Cl at the Σ3(111)[1-10] coherent twin boundary in fcc Ir, substituting for Ir, 1.3 solute atoms per nm² by r²SCAN + Landauer transport (remark: this method missed its lab check on pure metals' clean boundaries; may not be converged) -> solute-induced increase in specific grain boundary resistance 0.102 fΩ m², RA 0.200 fΩ m², average probability of electron reflection 27.4 %, Landauer conductance per unit area 1.373 ×10¹⁵ S/m²
the gas-phase silylation MoO2I2 + SiH4 → MoO2(SiH3)I + HI by ωB97X-D3(BJ) -> entropy of activation at 298 K and 1 bar (singlet pathway, from separated reactants) -129.0 J/(mol K), ΔZPE‡ (singlet, relative to separated reactants) -3.6 kJ/mol
bare Si(100), with buckled dimers (p(2×2)), Ti atom (bonded to 4 N, and to 2 Si of the surface) of intact adsorbed Ti(NMe2)4, coverage 0.85 per nm² by r²SCAN ΔSCF on r²SCAN+rVV10 geometries (remark: its lab check passed, but had no case like this; partly dissociated, with a bond stretched by over 18%; its calibration, in a metal, may not carry over; less sure, as electrons probably drifted into a level that the hole pulls down; less sure for a transition metal in a compound) -> Ti 2p3/2 core-level binding energy (CLBE, from the surface's pre-adsorption vacuum level, aligned to one measured peak) 460.69 eV
aqueous half-reaction [Mn(OH)4(H2O)2]⁻ + e⁻ ⇌ [Mn(OH)4]²⁻ + 2 H2O by r²SCAN-D4/SMD//B3LYP-D4 with 12 explicit outer waters (remark: the method's mean absolute error on like measurements is 0.30 V) -> standard redox potential (vs. SHE) -0.74 V
gaseous CoMe2, name: dimethylcobalt by r²SCAN-D4//ωB97X-D3(BJ) -> doublet-state electronic energy with respect to the quartet state 0.23 eV
the reaction TiCp2* → Ti(cyclo[CCHCHCHCH])(Cp)* + H* on N/Ti-terminated TiN(100) by RPBE//rev-vdW-DF2 (remark: this method puts whole depositions too far uphill) -> reaction energy E_rxn, non-interacting separate adsorbates 0.14 eV
cubic diamond (C), F on a lattice site (F_C), net spin 1 μB at charge +2 and 0 μB at charge +1 by DD-r²SCAN (remark: may be a broken-symmetry spin state; such values missed their lab check) -> ΔE_rel at q = +2, initial geometry q = +1 0.18 eV, Huang–Rhys factor in charge state +2, starting from the geometry of charge state +1 3.3, effective mode energy in charge state +2, one-dimensional +2/+1 configuration coordinate 53 meV, ΔE_rel at q = +1, initial geometry q = +2 0.21 eV, Huang–Rhys factor in charge state +1, starting from the geometry of charge state +2 2.8, effective mode energy in charge state +1, one-dimensional +2/+1 configuration coordinate 76 meV
TiO2 (anatase, 12 f.u.) with 1 of the Ti sites occupied by Ba and 1 of the O sites vacant, lowest arrangement found, stress-free, space group P1, the ideal anatase cell's axes a ≤ b by LDA (remark: not checked against measurements; the anatase cell is partly reconstructed; the cell is polar, so this may be a frozen ferroelectric's response; includes local shifts around the defects) -> formal-charge ionic polarization 15.7 μC/cm²
gaseous TiHF, name: fluorohydridotitanium by r²SCAN-D4//ωB97X-D3(BJ) (remark: the singlet is spin-contaminated, so the true gap is probably about twice this) -> electronic energy of the singlet state with respect to the triplet state 0.41 eV
loss of OH from Sc(OH)3 to give Sc(OH)2 in the gas phase by r²SCAN-D4//ωB97X-D3(BJ) (remark: not checked against measurements) -> BDE at 0 K 5.33 eV
AlN(0001) surface with 3/4 ML NH2 and 1/4 ML NH3 atop Al, after substitution of F for 9.0 NH2 per nm², 1.00 nm² cell by RPBE//r²SCAN+rVV10 (remark: the polar slab has an unscreened field) -> E_vac(modified) − E_vac(unmodified), each relative to the potential deep in the slab 1.73 eV
the gas-phase dissociative ionization e⁻ + Ag(O2CH) → Ag + O2CH⁺ (rearranged) + 2 e⁻ by CCSD(T)//ωB97X-D3(BJ) (remark: not checked against measurements) -> Eth (thermochemical, 0 K) 10.65 eV
gas-phase dissociative electron attachment e⁻ + Ir(acac)(cod) → Ir(cod) + acac⁻, acac: acetylacetonato, cod: 1,5-cyclooctadiene by PBE0-D3(BJ)//ωB97X-D3(BJ) (remark: not checked against measurements) -> Eth (thermochemical, 0 K) 2.36 eV
ordered Ge0.25Si0.75 [P-4m2], substitutional La on the Ge site (La_Ge), an ordered alloy by r²SCAN with HSE06 band edges (remark: less sure for a partly filled d or f shell; a charge may not be stable; this method missed its lab check) -> donor level (0/1+) above Ev 0.48 eV, donor level (0/1+) below Ec 0.44 eV, acceptor level (1-/0) above Ev 0.49 eV, acceptor level (1-/0) below Ec 0.44 eV
HCl adsorbed on amorphous Al2O3 with 7.2 F per nm², coverage 0.90 per nm², intact by RPA+rSE@PBEsol//r²SCAN+rVV10 (remark: not checked against measurements; one small patch, and a learned potential made the glass; the surface is metastable, as it has a lower form; a bond of the surface opens) -> E_ads (negative for stable adsorption) -0.59 eV
pair of bare Ru(0001) and, as its reference, amorphous SiO2 with 4.1 OH/nm², initial uptake of RuO4 after the inhibitor N,N-dimethylaniline (100 Pa; a full layer wherever it stays), precursor at 10 Pa by transition-state theory on r²SCAN+rVV10 (no better than guessing on published processes) (remark: this method missed its lab check on sticking probabilities; first steps on ideal surfaces, not a film's selectivity; one patch of a glass that a learned potential made; the limits are for a further step that takes 1 s or no time; the slab has a lower form; this approach missed its lab check on selectivity; uptake on Ru(0001) may be too high) -> lower bound on the uptake rate on Ru(0001) relative to that on SiO2 at 150 °C, as log10 11.3, lower bound on the uptake rate on Ru(0001) relative to that on SiO2 at 250 °C, as log10 10.0, lower bound on the uptake rate on Ru(0001) relative to that on SiO2 at 350 °C, as log10 9.1, upper limit of log10 of the uptake rate on Ru(0001) over that on SiO2 at 150 °C 23.4, upper limit of log10 of the uptake rate on Ru(0001) over that on SiO2 at 250 °C 22.0, upper limit of log10 of the uptake rate on Ru(0001) over that on SiO2 at 350 °C 21.1
B20 PtAl [P2_13] by RPBE + Boltzmann transport (remark: the same calculation in r2SCAN missed its lab check) -> EMFP at 295 K (ρλ product / phonon-limited resistivity) 13.3 nm, current-weighted electron MFP at 295 K 15.9 nm
WF6 on unpassivated NiSi(010) in Pnma notation (short axis = b), coverage 0.89 per nm², intact by r²SCAN+rVV10 (remark: partly dissociated, with a bond stretched by over 18%; the thin slab distorts; the surface is metastable, as it has a lower form; at best metastable, as a reacted form is lower in r2SCAN+rVV10) -> total Bader charge summed over the adsorbate atoms, net of nuclear charge -1.50 e, work function shift upon adsorption 0.41 eV
aqueous [Mo(OH)3(H2O)3], octahedral, quartet by ωB97M-V/SMD//B3LYP-D4 with no outer waters -> HOMO energy -7.239 eV, lowest unoccupied molecular orbital (LUMO) energy (state may be diffuse) 0.509 eV, continuum-model energy of solvation -290.3 kJ/mol, electric dipole moment 20.66 D
ZnInGaO4 [R3m], Ca on Zn's site, ordered model, neutral, averaged over directions by HSE06 (partly with r²SCAN force constants) + T-matrix and Boltzmann transport (remark: the same calculation in r2SCAN missed its lab check; the real, disordered material conducts heat much less well) -> kL (300 K, defect conc. 1e17 cm⁻³) 25.4 W/m-K, phonon thermal conductivity at 300 K and a defect density of 1 × 10¹⁸ cm⁻³ 25.4 W/m-K, κ_lat(300 K) at a defect concentration of 1×10¹⁹ cm⁻³ 25.1 W/m-K, phononic thermal conductivity at 300 K with 1 × 10²⁰ defects per cubic centimeter 23.1 W/m-K, phonon thermal conductivity at 300 K and a defect density of 1 × 10²¹ cm⁻³ 15.5 W/m-K
m-HfO2, Si–In complex (Si_Hf–In_Hf), charge -1, C1 symmetry by PBEsol at r²SCAN's lattice -> average distance between the defect Si atom and 2 neighboring O atoms 1.660 Å
SiO2(101) surface (α-cristobalite) bearing 4.9 OH/nm² as single silanols, reaction O-Zr(C5H5)(NMe2)2* + H2O + H2O → O-Zr(C5H5)(NMe2)(OH)* + HNMe2 + H2O (co-reactant's ligand exchange; following O-H* + ZrCp(NMe2)3 → O-Zr(C5H5)(NMe2)2* + HNMe2; the grafted Zr is bonded to one O of the surface), 1.63 nm² cell by transition-state theory on HSE06-D3(BJ)//r²SCAN+rVV10 (remark: r2SCAN+rVV10 missed its lab check on barriers; a higher saddle may lie on the way; the products lie above the transition state) -> log10 of the rate constant in s⁻¹ from the adsorbed state at 100 °C 3.4, log10 of the rate constant in s⁻¹ from the adsorbed state at 200 °C 5.5, log10 of the rate constant in s⁻¹ from the adsorbed state at 300 °C 6.8, log10 of the rate constant in s⁻¹ from the adsorbed state at 400 °C 7.8
amorphous Ga-Zn mixed oxide with a molar Ga-to-Zn ratio of 5:1, O vacancy (charge +1; the missing O was bonded to 2 Ga and 2 Zn; nearest metals Ga at 1.8 Å, Zn at 2.0 Å, Zn at 2.2 Å, Ga at 2.3 Å and Ga at 3.2 Å) by LAK on r²SCAN geometries (remark: not checked against measurements; a learned potential made the glass; this form is never the stable one in HSE06) -> standard deviation of the complete electron paramagnetic resonance line shape from hyperfine coupling to indium, gallium and hydrogen nuclei 105.2 mT, RMS field spread σB of the whole In, Ga and H EPR hyperfine pattern about its center of gravity (largest single-nucleus contribution excluded) 5.5 mT, participation ratio (PR) of the spin density as a fraction of a roughly 170-atom cell 0.036
gas-phase dissociative ionization e⁻ + Hf(vinyl)4 → Hf(vinyl)3⁺ + C2H3 + 2 e⁻ by r²SCAN-D4//ωB97X-D3(BJ) (remark: not checked against measurements) -> Eth (thermochemical, 0 K) 9.14 eV